Calculations on N_O at the 180° domain wall on (010) in polar orthorhombic HfO$_2$ (space group Pca2_1) (with the tetragonal pattern kept and the polar layers in register, at +1% biaxial strain across the polar axis, charge -1, defect at (0.25, 0.75, 0.25) of the non-polar parent's cell, 3-fold O site, one defect per 53 Å² of wall, wall moving with oxygen staying in its cation tetrahedron) with LDA on r²SCAN+rVV10 geometries (remark: not checked against measurements; uncorrected for its images' field, which can attract the wall; may be far too low, as this method favours a form midway through the step) yield an E$_b$ (wall step through the defect, easier direction) of 0.009 eV and an energy barrier for the domain wall to step through the defect in the harder direction of 0.011 eV.
With LDA on r²SCAN+rVV10 geometries, we obtain for an Al_Zr–V_O pair at the 180° domain wall lying in the (010) plane of the polar o-phase (Pca2₁) of ZrO$_2$ (wall propagation by O passage through the cation plane, tetragonal mode flipped with zero polar-layer shift (local Pbca stacking), total defect charge +1, sites (0, 0, 0) and (-0.25, -0.25, -0.25) of the nonpolar prototype cell, 3-fold O site, areal pair density 1/(54 Å²)) (remark: not checked against measurements; the defect partly reverses its neighbours; the defect changes its form as the wall passes; a layer can be half reversed, so the wall's places are only nominal; a lower form, in which an atom hops or much of the host moves, isn't counted; uncorrected for its images' field, which can attract the wall) an E$_b$ (wall step through the defect, easier direction) of 0.615 eV, an energy barrier for the domain wall to step through the defect in the harder direction of 0.732 eV, an overall activation energy for the domain wall to cross the defect, easier direction of 0.949 eV and an overall barrier to wall passage through the defect, higher-barrier direction of 1.278 eV.
Calculations on a vacancy of O at the 180° domain wall on (010) in polar orthorhombic (Pca21) Hf0.5Zr0.5O2 (with the tetragonal pattern kept and the polar layers in register, cations ordered in planes that alternate along c, at -2% biaxial strain across the polar axis, charge 0, defect at (0.25, 0.75, 0.25) of the non-polar parent's cell, 3-fold O site, one defect per 53 Å² of wall, wall moving with oxygen staying in its cation tetrahedron) with HSE06 on r²SCAN+rVV10 geometries (remark: not checked against measurements) yield an E$_b$ (wall step through the defect, easier direction) of 0.086 eV, an energy barrier for the domain wall to step through the defect in the harder direction of 0.177 eV, an overall activation energy for the domain wall to cross the defect, easier direction of 0.244 eV, an overall barrier to wall passage through the defect, higher-barrier direction of 0.253 eV and a clean-wall barrier for an equal wall area of 0.096 eV.
With PBEsol on r²SCAN+rVV10 geometries, we obtain for Sc in place of Zn at the 180° domain wall on (21-30) in wurtzite ZnO (an IDB* with a kink every 2½ cells, whose step moves those kinks, charge +1, one defect per 89 Å² of wall) (remark: not checked against measurements; uncorrected for its images' field, which can attract the wall) an E$_b$ (wall step through the defect, easier direction) of 0.208 eV, an energy barrier for the domain wall to step through the defect in the harder direction of 0.208 eV, an overall activation energy for the domain wall to cross the defect, easier direction of 0.543 eV and an overall barrier to wall passage through the defect, higher-barrier direction of 0.543 eV.
With r²SCAN on r²SCAN+rVV10 geometries, we obtain for Si in place of Al paired with C in place of N at the 180° domain wall on (11-20) in wurtzite AlN (the armchair inversion boundary, charge 0, defect at (0.333, 0.667, 0) and (0.333, 0.667, -0.5) of the non-polar parent's cell, one defect per 107 Å² of wall, wall moving held flat) (remark: not checked against measurements) an E$_b$ (wall step through the defect, easier direction) of 1.365 eV, an energy barrier for the domain wall to step through the defect in the harder direction of 2.093 eV, an overall activation energy for the domain wall to cross the defect, easier direction of 2.089 eV, an overall barrier to wall passage through the defect, higher-barrier direction of 2.846 eV and a clean-wall barrier for an equal wall area of 2.048 eV.
Calculations on Be in place of Ga at the 180° domain wall on (21-30) in wurtzite GaN (an IDB* with a kink every 2½ cells, whose step moves those kinks, charge -1, one defect per 87 Å² of wall) with r²SCAN+rVV10 (remark: not checked against measurements; uncorrected for its images' field, which can attract the wall) yield an E$_b$ (wall step through the defect, easier direction) of 1.096 eV, an energy barrier for the domain wall to step through the defect in the harder direction of 1.097 eV, an overall activation energy for the domain wall to cross the defect, easier direction of 1.280 eV and an overall barrier to wall passage through the defect, higher-barrier direction of 1.281 eV.